Computed values

At the LAK + Landauer transport level, the C54 TiSi2(001) / 6.8 O atoms per nm² / C54 TiSi2(001) junction (listed from the bottom up, close-packed rows parallel, with a the shortest axis and c the longest) (remark: the same calculation in r2SCAN missed its lab check on sharp joins of pure metals; an idealized interface; a lower structure may exist) shows a Sharvin-corrected specific resistance of 3.69 fΩ m², a mean electron reflectance of 66.7 % and a ballistic Landauer conductance per unit area of 0.1808 ×10¹⁵ S/m².